First-principles data

bare Si(100), with buckled dimers (p(2×2)), band of the antisymmetric deformation of CH3 bonded to N (mixed with the antisymmetric deformation of CH3 bonded to C; scissor of CH2 bonded to C and N; 10 modes per cell) at the reacting site after the step Hf(NEtMe)4 → Hf(NEtMe)3* + NEtMe*, 1.2 nm² cell | r2SCAN+rVV10 (remark: the product may have lower forms) | harmonic wavenumber (intensity-weighted mean) 1460 cm-1 | harmonic wavenumber with D in place of H 1048 cm-1